First-principles data

SrCaN (R-3m), (01-18) surface; r2SCAN+rVV10; work function 2.5 eV
ScZn₂Te₄ (011̄4) surface (No. 164); r2SCAN+rVV10; work function 5.3 eV
Re₄W₂NbTa₂ (109) surface (No. 139); DFT-r2SCAN; work function 4.8 eV
ThTc3B2 (P6/mmm), (20-21) surface; DFT-r2SCAN; work function 3.8 eV
Ir3Pt2Bi2Sb4 (P-3m1), (0001) surface; r2SCAN+D4; work function 4.1 eV
Ta3VP4 (P63/mmc), (11-20) surface; DFT-r2SCAN; work function 4.3 eV
Al₂ZnRh (001) surface (No. 139); DFT-r2SCAN; work function 4.0 eV
HfPt5Al (P4/mmm), (111) surface; DFT-r2SCAN; work function 4.9 eV